{"compound": "(101) surface of α-cristobalite SiO2 with 4.9 Q³ silanols/nm²", "system": "band of the Si-O stretch of OH bonded to Hf and Si (one mode per cell) at the reacting site before the step O-HfCl3* + glycol → O-HfCl2(OCH2CH2OH)* + HCl (earlier: HfCl4 binds at O-H and loses Cl as HCl), A_cell = 1.6 nm²", "method": "rev-vdW-DF2", "average length of the stretching bonds [Å]": 1.688}